Simulation summary

r2SCAN predicts that FePtGa₂ (P2₁) has a site magnetic moment (max.) of 2.55 Bohr magnetons, a J_s of 0.46 T, a Fermi-level spin polarization magnitude of 56 % and an energy change from FM to the most stable non-FM ordering of 4 meV per magnetic atom.
r2SCAN predicts that Ba₃LaRu₂Ta₂O₁₂ (P4̄m2) has a V/N of 13.2 Å3/atom.
TASK gives C-type dysprosium oxide (remark: 4f levels left out) a calculated energy difference ΔE_g between the smallest direct and fundamental band gaps in TASK of 0.03 eV.
r2SCAN+rVV10 gives Cd7P2O4S6F4 (P-4) a heat of formation of -1.56 eV/atom.
r2SCAN predicts that PbYIn₉Hf(BO₃)₁₂ (P3) has a V/N of 11.0 Å3/atom.
r2SCAN+rVV10 predicts that a (010) slab of Cs₂(SH)(SeH) (Pm) (remark: perhaps lowered by a distortion) has a surface energy per unit area of 0.23 J/m².
r2SCAN predicts that the (20-21) surface of TiP-type ZrAs (P63/mmc) has a surface energy per unit area of 1.29 J/m².
r2SCAN gives a (101̄1) slab of CsSc₂ThTe₂ (P3̄m1) an E_vac − E_F of 1.88 eV.